| crystal | method | bulk modulus [GPa] | measured |
|---|---|---|---|
| almandine garnet Fe₃Al₂Si₃O₁₂ | PBEsol, Reuss's bound at 300 K, on the crystal relaxed again in that | 164 | bulk modulus = 180.1 GPa (almandine, from measured single-crystal elastic constants) |